Calculated properties

DFT (PBEsol) gives polar orthorhombic (Pca21) Hf0.5Zr0.5O2 with La on 6.25% of the cation sites and compensating vacancies on 1.56% of the O sites (film orientation (111), +2% biaxial strain, single quasi-random Hf15Zr15La2O63 supercell, lowest unconstrained path located for switching 32 formula units) (remark: not checked against measurements) a switching barrier E_b of 13.8 meV per formula unit.
ωB97M-V//ωB97X-D3(BJ) gives the dissociation of Rh(PF3)⁻ into Rh⁻ and PF3 in the gas phase (remark: not checked against measurements; unsure, as CCSD(T) disagrees; an atom's spin-orbit lowering may be too small) a dissociation energy D_0 of 2.38 eV.
rev-vdW-DF2//r²SCAN+rVV10 predicts that the etch step *NbOCl2 + *Cl → NbOCl3(g) (the Nb is an adatom, and takes Cl from the terrace) on Nb(110) with 0.8 Cl per nm² on its terrace (1.23 nm² cell) (remark: not checked against measurements) has an E_rxn to the isolated products of 5.04 eV, a ΔE to the adsorbed final state, prior to desorption of 0.31 eV, a desorption energy of the product molecule of 4.73 eV, a ΔE_reaction (product adsorbed, most stable form found) of 0.02 eV and an E_des (from the most stable adsorbed form found) of 5.02 eV.
r²SCAN on r²SCAN+rVV10 geometries gives one triplet O2 molecule in organosilicate glass (SiCOH) with CH3/Si = 1 (Si22C22O33H66 model) (guest in the most stable position of one cell, its centre 2.47 Å from the nearest atom of the empty glass, nearest guest–host pair O–H at 2.75 Å) (remark: not checked against measurements; the glass is a bond-switching model; the search can miss sites where the gas takes an electron or reacts) an incorporation energy relative to the isolated gas species (negative if bound) of -0.06 eV.
r²SCAN+rVV10 on rev-vdW-DF2 geometries gives an ordered monolayer of the alcohol C12H26O (R-OH → RO* + ½ H2, R = dodecyl) on bare Mo(110) substrate (surface density 3.58 molecules per nm², 1 in each cell) (remark: not checked against measurements) a ΔE_rxn per molecule (vs uncoated surface + gas, negative if favourable) of -2.76 eV and a surface work function prior to functionalisation of 4.76 eV.
r²SCAN+rVV10 predicts that a vacuum-separated HfO2 (100) slab containing 6 cation planes and constructed from the non-centrosymmetric orthorhombic structure (space group Pca2_1) (polar axis: c, adsorbed HCl: 1 per face, cell area: 25 Å²) (remark: not checked against measurements) has a polar displacement in the middle of the film as a fraction of the bulk value, along the bulk displacement direction of 93 %, a size of the in-plane polar shift between the cation and anion sublattices in the middle of the film of 0.267 Å and a magnitude of the cation off-centring relative to the anions, perpendicular to the surface, at the centre of the film of 0.000 Å.
r²SCAN on r²SCAN+rVV10 geometries predicts that the adsorbed product of the step O-TaCl4* + BEt3 → O-TaEtCl3* + BEt2Cl (earlier: TaCl5 binds at O-H and loses Cl as HCl) on low-cristobalite SiO2 (101) facet terminated by single silanols at 4.9/nm² (at a coverage of 0.61/nm²) (remark: the product may have lower forms) has a vacuum level (VL) shift due to the adsorbate, referenced to the adsorbate-free surface of -0.03 eV.
r²SCAN with a full core hole predicts that an O atom (of a hydroxyl; neighbours Zn at 1.87 Å (which has 4 O), Zn at 1.93 Å (4 O); H at 0.989 Å; 0.99 Å from the defect) at interstitial H (charge +1; as a hydroxyl; nearest metals Zn at 2.4 Å, Zn at 2.5 Å, Zn at 2.7 Å, In at 3.1 Å and Ga at 3.4 Å) in amorphous InGaZnO4 of low density (5.53 g/cm³) (1 eV broadening, energy scale calibrated to ZnO's measured peak) (remark: not checked against measurements; a learned potential made the glass; includes a lasting rearrangement of the glass) has a cross section at the 1st of 2 maxima in the O K-edge NEXAFS spectrum of 0.70 Mb and an O K-edge XAS intensity at the top of peak 2 of 2 (as a cross section) of 1.49 Mb.